{"formula": "diamond cubic Si", "sg": "Fd-3m", "case": "interstitial C next to interstitial H, charge 0, C1 symmetry, local vibrational mode: the highest of 7, mainly a stretch of C-H", "xc": "HSE06 at r2SCAN's lattice", "harmonic frequency calculated in the 64-atom host supercell with one k-point [1/cm]": 2976}
{"formula": "alpha-quartz SiO2", "sg": "P3221", "case": "As on Si's site next to N on O's site, charge +1, C1 symmetry, local vibrational mode: the only one, an asymmetric Si-N-As stretch, in a phonon gap", "xc": "RPBE at r2SCAN's lattice", "remark": "its lab check passed, but had no case like this", "wave number within the harmonic approximation [1/cm]": 896}